DFT results

## a-InGaZnO4, Zn atom (neighbours O at 1.90, 1.96, 2.02 and 2.14 Å; nearest metal In at 2.82 Å; 1.96 Å from the defect) at an O vacancy (charge +2; the missing O was bonded to 1 In and 3 Zn; nearest metals Zn at 2.0 Å, In at 2.2 Å, Zn at 2.4 Å, Zn at 2.7 Å and Zn at 3.3 Å)
HSE06 ΔSCF on r²SCAN geometries results
remark: not checked against measurements; a learned potential made the glass; includes a lasting rearrangement of the glass; without the cell's charged background, about 0.2 eV higher per unit of positive charge
Zn 2p chemical shift in binding energy, referenced to the average of all Zn sites in the defect-free film: 0.41 eV

## a-SiO2 on a-InGaZnO4, Zn atom (bonded to 4 O at 1.86 to 2.17 Å; 4.3 Å from the defect's centre; 1.3 Å into the amorphous InGaZnO4 from the interface) at an O vacancy with added H (charge +3; 1.2 Å into the amorphous InGaZnO4 from the interface) in a stack
HSE06 ΔSCF results
remark: atoms' shifts narrowly missed their lab check; one small model of the interface; includes a wider rearrangement of the stack; atoms move off their sites; the passivant doesn't stay bonded at the defect
Zn 2p core-level shift relative to the same atom in the defect-free structure: 1.19 eV

## amorphous phase of In-Ga-Zn-O with 5:1:3 cation stoichiometry, Zn atom (neighbours O at 1.91, 1.97, 2.01 and 2.07 Å; nearest metal Zn at 3.07 Å), defect-free, quenched sample 4
HSE06 ΔSCF on r²SCAN geometries results
remark: not checked against measurements; a learned potential made the glass
Zn 2p chemical shift in binding energy, referenced to the average of all Zn sites in the defect-free film: -0.25 eV

## non-crystalline In-Zn oxide of metal composition In:Zn = 1:2, metal atom (of those within 4 Å) whose 1s level changes most at an O vacancy (charge +2)
LAK ΔSCF on r²SCAN geometries results
remark: not checked against measurements; a learned potential made the glass; without the cell's charged background, about 0.2 eV higher per unit of positive charge; some sites include a lasting rearrangement of the glass
site-averaged Zn 2p CLS (4 Zn sites, site BE minus mean Zn BE in the defect-free film): 0.75 eV
lowest Zn 2p chemical shift from the mean zinc binding energy in the defect-free film (4 sites where the atom is zinc): 0.54 eV
Zn 2p BE shift vs. the defect-free film's Zn mean (highest of 4 sites occupied by Zn): 1.09 eV

## amorphous phase of In-Ga-Zn-O with 3:1:1 cation stoichiometry, Zn atom (neighbours O at 1.93, 2.08, 2.12 and 2.12 Å; H at 1.78 Å; nearest metal In at 3.08 Å; 1.78 Å from the defect) at an O vacancy holding two H (charge 0; as two H on metals; the missing O was bonded to 2 In and 2 Zn; nearest metals Zn at 1.9 Å, In at 2.2 Å, Zn at 2.5 Å, In at 2.5 Å and Zn at 3.0 Å)
HSE06 ΔSCF on r²SCAN geometries results
remark: not checked against measurements; a learned potential made the glass
Zn 2p chemical shift in binding energy, referenced to the average of all Zn sites in the defect-free film: 0.51 eV

## non-crystalline In-Zn oxide of metal composition In:Zn = 5:1, Zn atom (neighbours O at 1.97, 1.97 and 2.03 Å; H at 1.65 Å; nearest metal In at 2.93 Å; 1.65 Å from the defect) at interstitial H (charge -1; as H on metal; nearest metals Zn at 1.6 Å, In at 1.9 Å, In at 2.9 Å, Zn at 3.1 Å and In at 3.5 Å)
HSE06 ΔSCF on r²SCAN geometries results
remark: not checked against measurements; a learned potential made the glass; usually not the lowest form at this charge; without the cell's charged background, about 0.2 eV higher per unit of positive charge
Zn 2p chemical shift in binding energy, referenced to the average of all Zn sites in the defect-free film: 0.06 eV

## amorphous phase of In-Ga-Zn-O with 10:1:1 cation stoichiometry, Zn atom (with a share of the trapped electrons; neighbours O at 1.91 and 1.93 Å; nearest metal In at 2.57 Å; 4.62 Å from the defect) at interstitial H (charge -1; as a hydroxyl; nearest metals In at 2.6 Å, Ga at 2.6 Å, Ga at 2.8 Å, In at 2.8 Å and In at 3.1 Å)
HSE06 ΔSCF on r²SCAN geometries results
remark: not checked against measurements; a learned potential made the glass; it may ionize in a larger cell; metals trap two of the electrons, and in HSE06 such forms are almost never as stable as charge +1; includes a lasting rearrangement of the glass; without the cell's charged background, about 0.2 eV higher per unit of positive charge
Zn 2p chemical shift in binding energy, referenced to the average of all Zn sites in the defect-free film: 0.57 eV

## amorphous phase of In-Ga-Zn-O with 1:1:4 cation stoichiometry, Zn atom (neighbours O at 1.91, 1.91 and 1.99 Å; nearest metal Zn at 2.91 Å; 3.92 Å from the defect) at an O vacancy (charge +2; the missing O was bonded to 2 In, 1 Ga and 1 Zn; nearest metals In at 1.9 Å, Zn at 2.0 Å, Ga at 2.4 Å, In at 2.6 Å and Zn at 3.2 Å)
r²SCAN ΔSCF results
remark: not checked against measurements; a learned potential made the glass; without the cell's charged background, about 0.2 eV higher per unit of positive charge
Zn 2p chemical shift in binding energy, referenced to the average of all Zn sites in the defect-free film: 0.72 eV